Computed values

DFT-HSE06 gives Ca on Ga's site next to Mg on Ga's site in wurtzite GaN (P63mc) (charge -1, spin 1/2, about Cs symmetry, nucleus: Ga with 4 N at 1.94 to 1.95 Å, 3.35 Å from the atom with the most spin) (remark: the isotropic part lacks core polarization) a principal ⁶⁹Ga hyperfine value (smallest in size) of -7.85 MHz, a principal ⁶⁹Ga hyperfine value (middle in size) of -9.16 MHz and a principal ⁶⁹Ga hyperfine value (largest in size) of -9.64 MHz. r2SCAN + harmonic transition-state theory predicts that interstitial iodine diffusion in cubic TiC (Fm3̄m, no. 225) (resting state: I_C + kicked-out C) (remark: not checked against measurements; the small cell strains the interstitial, raising its energy; the small cell strains the saddle, raising its energy; a lower path may have been missed; most of the impurity would be trapped at vacancies, so a measured diffusivity would be lower) has a log10 of the diffusivity in m²/s (100 °C) of -84.0, a log10 of the diffusivity in m²/s (400 °C) of -49.4, a log10 of the diffusivity in m²/s (800 °C) of -33.3, an activation energy of diffusion (Arrhenius slope at 400 °C) of 5.76 eV and a log10 of the diffusion prefactor D0 in m²/s (400 °C) of -6.3. LDA on r2SCAN+rVV10 geometries gives a freestanding HfO₂ membrane with (001) faces and 6 cation layers, derived from the polar oIII polymorph (Pca2_1) (polar axis c, 1×2 cell, with 2 × (OH⁻ added on the positive face and H⁺ added on the negative face), doped with 2 N for O and 1 O vacancy per 52 Å² cell, dopants in the outermost cation layer at the polarization's positive face) (remark: not checked against measurements; includes a lasting rearrangement of the host) a solution energy (taking up NH3 and giving off H2O) of 2.338 eV per N. PBEsol ΔSCF on r2SCAN geometries gives a defect pair of hydrogen in an interstitial position and gallium substituting for germanium in tetragonal GeO₂ (charge 0, atom: O with 1 H at 0.99 Å, 2 Ge at 1.98 to 2.01 Å and 1 Ga at 2.06 Å, 1.0 Å from the defect) (remark: such values missed their lab check) a core-level O 1s binding-energy shift (relative to the perfect crystal) of 1.55 eV. r2SCAN+rVV10 gives single-layer HfOCl₂ with the NbOI₂-type structure (nonpolar reference, fully relaxed) (remark: not checked against measurements; it has no polar well) an energy relative to the polar form of 0.0 meV per 8-atom cell. rev-vdW-DF2 with HSE06 band edges predicts that hafnium substituting for gallium in cubic AlGa₃P₄ (P4̄3m, no. 215) (atomically ordered alloy, each species in equilibrium with its pure elemental phase) (remark: not checked against measurements) has a formation energy with Fermi level in mid gap of 0.78 eV and a most stable charge with Fermi level in mid gap of 1 e. r2SCAN with semicore states predicts that an O atom (bonded to 4 In at 2.09 to 2.34 Å) in amorphous In₂O₃ (a-In₂O₃) (quenched structure 7, no defects) (remark: such values missed their lab check; a learned potential made the glass) has a quadrupole coupling C_Q of ¹⁷O of -2.07 MHz. HISS gives a defect pair of a substitutional boron impurity and a substitutional aluminum impurity in diamond cubic Si (total magnetic moment 0 μB for q = 0 and 1 μB for q = -1) (remark: from an extrapolated curve; such barriers missed their lab check, and real ones can be far lower) a classical capture barrier from the configuration-coordinate curves (hole capture at charge -1) of 0.00 eV. CCSD(T)//ωB97X-D3(BJ) predicts that gaseous Al(MeCp)Me2 (name: dimethyl(methylcyclopentadienyl)aluminium) (remark: not checked against measurements) has a vertical ionization energy of 8.04 eV and an adiabatic ionization energy of 7.75 eV. PW6B95-D3(BJ)//ωB97X-D3(BJ) predicts that the gas-phase ligand exchange Ti(N(CH3)2)2Cl2 + BH3 → TiH(N(CH3)2)Cl2 + BH2N(CH3)2 (remark: not checked against measurements) has a reaction enthalpy at 298 K of -42.7 kJ/mol. DFT-HSE06 gives V_O–H complex near the a-La₂O₃/a-SiO₂ interface (a-La₂O₃ side of interface 1, d = 6.1 Å) (remark: one site in one model; a nearby site is lower; a lower state of another sort isn't counted; a lower structure may be missing; the passivant doesn't stay bonded at the defect; its depth differs with its charge; not checked against measurements) a binding energy (positive if bound) relative to a free H atom (charge +2 before and after) of 2.59 eV, a binding energy (positive if bound) relative to a free H atom (Fermi level at the VBM of amorphous La2O3) of 5.96 eV and a binding energy (positive if bound) relative to a free H atom (Fermi level at mid-gap of amorphous La2O3) of 3.60 eV. HSE06-D3(BJ)//r2SCAN+rVV10 gives the etch step (*Ge)2(*SiH)Ge• + XeF2(g) → (*Ge)2(*SiH)GeF + XeF(g) (the dangling bond taking F from XeF2) on (2×1)-reconstructed Si₀.₅Ge₀.₅(100) surface with each dimer atom terminated by one hydrogen atom (simulation box with 1.22 nm² in-plane area) (remark: its k-points omit Γ, so the gap may be too wide; one random arrangement of the alloy) a calculated gap of the thin slab with its surface states (before the step) of 1.24 eV, a highest occupied level of the slab (before the step, relative to vacuum) of -5.15 eV and a lowest unoccupied level of the slab (before the step, relative to vacuum) of -3.92 eV. G0W0@r2SCAN + r2SCAN relaxation energies predicts that gold substituting for zinc in orthorhombic ZnMgO₂ (Pmc2₁, no. 26) (ordered phase of the alloy) (remark: spin-orbit coupling matters here, and is left out; less sure for a partly filled d or f shell; the host's gap may be too narrow; not converged with the cell's size; not checked against measurements) has a transition level above valence band (0/-1) of 2.46 eV. HSE06 on r2SCAN geometries predicts that cubic BN (F-43m) with C/(C+B) = 3.12% (2.7×10²¹ cm⁻³) (ordered neutral dopants, r2SCAN lattice parameters of the pristine host, site symmetry 3m, spin-orbit coupling neglected) (remark: not checked against measurements; the valence band edge is ill-defined) has a calculated mean energy of the minority-spin impurity band in the gap (above the valence band edge) of 0.17 eV, a calculated bottom of the minority-spin impurity band in the gap (above the valence band edge) of -0.01 eV, a calculated top of the minority-spin impurity band in the gap (above the valence band edge) of 0.55 eV, a filling of the minority-spin impurity band in the gap of 100 %, a share on C of the minority-spin impurity band in the gap of 5 % and a share on C's neighbors of the minority-spin impurity band in the gap of 43 %. r2SCAN+rVV10 on r2SCAN geometries predicts that cleavage on the (111) plane of CuZn (Pm-3m) (cut between atomic planes 0.84 Å apart, with Zn outermost on one side and Cu on the other) (remark: not checked against measurements) has a rigid work of separation (both faces together, unrelaxed) of 4.15 J/m² and a peak traction (in rigid separation, estimated at r2SCAN's peak opening) of 21.0 GPa. RPBE//rev-vdW-DF2 predicts that O₂ on Ir(211) with 1.6 preadsorbed MeCp ligands per nm² (slab area 1.82 × 10⁻¹⁴ cm² per cell) (remark: the same calculation in rev-vdW-DF2 missed its lab check on clean surfaces; an adsorbed state may be short-lived) has an adsorption energy (negative if bound) of -2.03 eV. LC-ωPBE-D3(BJ)/SMD//B3LYP-D4 predicts that Zr–N bond cleavage in ZrF₃-NHZr(OH)₃ (a cluster model of the oxidized zirconium nitride surface) by F⁻ in aqueous solution (3 additional explicit waters, etchant concentration 1 mol/L, via initial coordination of the entering group to the metal) (remark: this method missed its lab check; the metal has fewer neighbors than in many solids, so may react far more easily than its film; the metal may hold too few waters; ωB97M-V's barriers on metals are below measured ones; forms with a further bridge, which can be much lower, were left out) has a log10 of the Eyring rate per bond in s⁻¹ (25 °C, 1 mol/L of etchant) of -1.5. r2SCAN+rVV10 predicts that a single Mo adatom on Pb-substituted Al(111) (Pb in 1/4 of the top layer) (remark: this method missed its lab check on metal adatoms; functionals disagree on its spin; the added element's arrangement is assumed; one such structure, met by chance) has an adsorption energy from the free atom, once it has entered or rearranged the surface of -6.438 eV. DFT-r2SCAN gives a Zn atom (neighbours O at 1.91, 2.23 and 2.26 Å; H at 1.73 Å; nearest metal Ga at 2.91 Å; 1.73 Å from the defect) at an O vacancy holding two H (charge 0; as two H on metals; the missing O was bonded to 1 In, 1 Ga and 1 Zn; nearest metals Zn at 2.1 Å, Ga at 2.2 Å, In at 2.6 Å, Ga at 2.8 Å and Zn at 3.1 Å) in amorphous In-Ga-Zn oxide (In:Ga:Zn = 1:4:1) (remark: not checked against measurements; a learned potential made the glass; with the core hole its sign may differ) an initial-state Zn 1s binding-energy shift (relative to its element's mean in the defect-free film) of 0.85 eV and an initial-state Zn 1s binding-energy shift (relative to the same atom without the defect) of 0.35 eV. TASK gives an As vacancy near the interface of pseudomorphic In0.5Al0.5As on In0.5Ga0.5As(001) (3.7 Å into the In0.5Ga0.5As from interface 1, at a site bonded to 2 Ga + 2 In) (remark: one site in one model; the defect moves or rebonds away from this site; not converged with the cell's size; the same calculation in HSE06 missed its lab check) an effective correlation energy U (charge -2) of -0.16 eV. DFT-HSE06 predicts that tungsten in an interstitial position in m-ZrO₂ has a distance from the W atom to its nearest neighbour, O (charge -2) of 2.08 Å. HSE06 on r2SCAN+rVV10 geometries predicts that a SnSiSSe monolayer of the SnS structure type whose top side carries Si and S and whose bottom side carries Sn and Se (uniform switching path, fixed lattice constants) (remark: not checked against measurements; not at this method's own saddle) has a switching barrier of 940.33 meV per 4-atom cell. rev-vdW-DF2 gives the band of the symmetric Pt-C stretch of CH3 bonded to Pt (one mode per cell) at the reacting site after the step Pt(MeCp)Me3 → C9H15Pt* + H* (Pt(MeCp)Me3 dissociates at a C-H bond of the ring's methyl) on ruthenium(0001) carrying a quarter monolayer of oxygen in hcp hollows, (2×2) (computational cell 1.0 nm² in area) (remark: the product may have lower forms) a mean length of the stretching bonds of 2.065 Å. DD-PBE0 on HSE06 geometries predicts that titanium substituting for hafnium in tetragonal HfSiO₄ (I4₁/amd, no. 141) (charge -1, spin 1/2, about D2d symmetry, nucleus: Ti with 8 O at 2.12 to 2.27 Å, part of the defect and with the most spin) has a net spin on the atom (in its Voronoi cell) of 0.924 electrons. DFT-PBEsol predicts that polar orthorhombic (Pca2_1) HfO₂, La on 3.12% of cation sites, Y on 3.12% of cation sites, compensating O vacancies on 1.56% of O sites (unstressed, one Hf₃₀LaYO₆₃ SQS, uniform polarization inversion, SA-type oxygen displacement across the cation planes, Pbcm structure on the path) (remark: not checked against measurements) has a switching barrier of 154.9 meV per formula unit, an energy of the reversed state relative to the start, with the dopants left in place of -3.3 meV per formula unit and a spontaneous polarization (half the charge switched along c) of 66.4 μC/cm². optB88-vdW//rev-vdW-DF2 gives CH₂CHCH₂-precovered Mo(321) (2.7 CH₂CHCH₂ per nm²) with adsorbed H₂ (slab area 1.11 × 10⁻¹⁴ cm² per cell) (remark: the same calculation in rev-vdW-DF2 missed its lab check on clean surfaces; it may split as it lands) a change in adsorption energy from the clean surface (positive if weaker) of 0.14 eV. r2SCAN on HSE06 geometries predicts that Li on Ga's site next to S on O's site in beta-Ga2O3 (C2/m) (charge -1, spin 1/2, on the Ga site with 4 O at a mean 1.84 Å and the O site with 3 Ga at a mean 1.91 Å, about Cs symmetry, nucleus: Ga with 5 O at 1.94 to 2.13 Å and 1 S at 2.30 Å, 2.3 Å from the atom with the most spin, mean of 2 alike) (remark: this charge is never the stable one; the isotropic part lacks core polarization; in a test radical the isotropic part was over 25% off the all-electron value) has an isotropic ⁶⁹Ga hyperfine coupling a of -74.8 MHz and an axial ⁶⁹Ga hyperfine coupling b (A∥ = a + 2b) of -1.62 MHz. HSE06 on r2SCAN geometries predicts that an O atom (bonded to 4 Zn; 3.65 Å from the defect) at interstitial H (charge +1; as a hydroxyl; nearest metals Zn at 2.5 Å, Zn at 2.6 Å, Zn at 2.6 Å, Zn at 2.7 Å and Zn at 2.7 Å) in amorphous Ga-Zn-O with Ga:Zn = 1:5 (remark: such values missed their lab check; a learned potential made the glass; includes a lasting rearrangement of the glass) has a quadrupole coupling C_Q of ¹⁷O of -2.41 MHz. r2SCAN ΔSCF on r2SCAN+rVV10 geometries predicts that an I atom (bonded to Hf, and to Ge of the surface; I-Hf 2.75 Å, I-surface Ge 2.90 Å) of intact adsorbed HfI4 on adsorbate-free Ge(100) with buckled Ge-Ge dimers in a p(2×2) arrangement (coverage 0.78 × 10¹⁴ cm⁻²) (remark: not checked against measurements) has a core-level I 3d5/2 binding-energy shift (relative to I bonded to Hf in gaseous HfI4) of -0.96 eV, an initial-state part of the I 3d5/2 shift (relative to I bonded to Hf in gaseous HfI4) of 1.00 eV and a final-state (screening) part of the I 3d5/2 shift (relative to I bonded to Hf in gaseous HfI4) of -1.96 eV. TASK predicts that interstitial hydrogen near the Si₃N₄/Si(111) heterointerface (d = 1.3 Å from interface 2 into a-Si₃N₄, bonding: 1 N (q = +1), 1 N (q = -1)) (remark: one site in one model; its rebonding leaves an atom further out short of a bond; the H stays a proton, with its electrons on the stack's own atoms; the same calculation in HSE06 missed its lab check) has a transition level above valence band of Si (+1/0) of 0.75 eV. LC-ωPBE-D3(BJ)/SMD//B3LYP-D4 gives the aqueous cleavage of the Si-N bond of Si(OH)3-NH2 (a cluster model of silicon nitride) by water (helped by HF) (3 further explicit waters, etchant at 1 mol/L, an alternative to the lowest path found, associative path) (remark: this method missed its lab check; ωB97M-V's Si-N barriers are far below those from measured etch rates) a Gibbs energy barrier at 25 °C (largest rise from the reactants or any minimum reached first) of 18.3 kJ/mol. LAK on r2SCAN geometries gives an O atom (bonded to 2 Ga and 1 Zn; 3.26 Å from the defect) at an O vacancy (charge +2; the missing O was bonded to 2 Ga and 1 Zn; nearest metals Ga at 1.9 Å, Ga at 2.0 Å, Zn at 2.0 Å, Zn at 3.2 Å and Ga at 3.3 Å) in amorphous Ga-Zn-O with Ga:Zn = 2:1 (remark: such values missed their lab check; a learned potential made the glass; includes a lasting rearrangement of the glass) a quadrupole coupling C_Q of ¹⁷O of 4.46 MHz.